DFT results

formula	space group	method	remark	mixing energy relative to LaFeSi₂ and LaFeGe₂ in the P21/m structure [meV per atom]
Fe₄Ge₃La₄Si₅	Cm	HISS	doubtful: it includes the strain energy of another functional's geometry	-16.55